Simulation summary

| Formula | Case | Theory | Remark | Harmonic frequency [cm-1] |
|---|---|---|---|---|
| α-cristobalite SiO$_2$(101) with a single-silanol density of 4.9 nm⁻² | band of the torsion of OH bonded to Si (mixed with the C-O stretch of O bonded to Al and C; the lower in wavenumber of 2 such; one mode per cell) at the reacting site after the step O-SiMe3* + AlMe2(OiPr) → O-AlMe(OiPr)* + SiMe4 (earlier: SiMe3(NMe2) binds at O-H and loses NMe2 as HNMe2), supercell cross-section 1.6 nm² | DFT (PBEsol) | such values missed their lab check in r2SCAN+rVV10; the product may have lower forms | 956 |